First-principles data

Task: estimate the PBEsol result for Sn3Hf3N8 (R-3m).
Answer: lattice constant a 6.395 Å, lattice constant c 15.57 Å, density 9.066 g/cm³, mean distance to the nearest neighbour 2.114 Å and mean distance from Hf to its 6 nearest neighbours 2.175 Å

Task: estimate the PBEsol result for Al2PSb (P3m1).
Answer: lattice constant a 4.092 Å, lattice constant c 6.764 Å, density 3.500 g/cm³, mean distance to the nearest neighbour 2.451 Å and shortest distance between two atoms 2.381 Å

Task: estimate the PBEsol result for Hf substituting for Ti (site 1 of 2) in Ti3CN2 (C2/m) (1 in 15).
Answer: lattice constant a 5.207 Å, lattice constant b 9.048 Å, lattice constant c 3.012 Å, mean distance from the doped site to its 6 nearest neighbours 2.177 Å and change in volume per atom 1.787 %

Q: What does rVV10 give for GeSb2Se2Te2 (R3m)?
A: The lattice constant a is 4.227 Å, the lattice constant c is 40.33 Å, the density is 5.822 g/cm³, the mean distance to the nearest neighbour is 2.922 Å and the mean spacing of the layers is 13.44 Å.